Sc6Ni2Ge (Immm)
functional: DFT-r2SCAN
electron occupation of the 4p subshell per germanium atom: 3.5
normalized first moment of the occupied Ge 4p projected density of states about EF: -2.77 eV

C5H9AuBr3N (Pnma, #62)
functional: r2SCAN+rVV10
average Bader volume of N: 16.5 Å³
average Bader volume of H: 7.2 Å³
average Bader volume of Au: 20.7 Å³
average Bader volume of C: 9.3 Å³
average Bader volume of Br: 37.5 Å³

Tl3Pm2TmSe6 (C2/m, #12)
functional: r2SCAN+rVV10 shifted to the HSE06 gap
remark: 4f levels left out
calculated absorption threshold measured from the band-gap energy: 1.05 eV
lowest photon energy with direct absorption coefficient α_dir ≥ 10 μm⁻¹: 3.40 eV
589 nm absorption coefficient due to k-conserving transitions: 0.00 per μm
ideal PCE at 0.5 μm absorber thickness (direct transitions only): 5.1 %

Ba4(HF2)(PF6)3F4 (P-1)
functional: DFT-HSE06
calculated VBM–CBM gap: 8.54 eV

MoCr3Ga2C2 (P3m1, #156)
functional: DFT-r2SCAN
cell volume per atom: 12.3 Å^3/atom

La4BiTeSe2 (P2/m, #10)
functional: r2SCAN+rVV10
Im ε_inter at ħω = 3 eV: 6.4
Im ε_inter at ħω = 5 eV: 8.7

Ta2VSb (Ama2, #40)
functional: DFT-r2SCAN
colour parameter L*: 81
CIE a*: -1
color parameter b*: 4
metric chroma C*ab: 4

BaCr2S3 (Cmcm)
functional: DFT-r2SCAN
stiffness coefficient c44: 22.4 GPa
stiffness coefficient c55: 17.6 GPa
stiffness coefficient c66: 13.6 GPa